formula  case  theory  remark  energy of reaction with all species adsorbed separately [eV]
reaction Rh(cod)(Cp)* + O* → Rh(Cp)* + cyclo[CH(O)CH2CH2CHCHCH2CH2CH]* on Rh(111)  cod: 1,5-cyclooctadiene  RPBE//rev-vdW-DF2  this method puts whole depositions too far uphill  0.09